First-principles data

crystalline WN/a-Al2O3 interface by r2SCAN with HSE06 band edges (remark: a learned potential made the glass; doubtful) => EF − Ev at the interface 3.551 eV
monolayer BiOCl on NiSi2(111) by r2SCAN+rVV10 with HSE06 band edges (remark: this method failed a lab check: a barrier's change between two contacts, against spectra) => EF − Ev at the interface 3.628 eV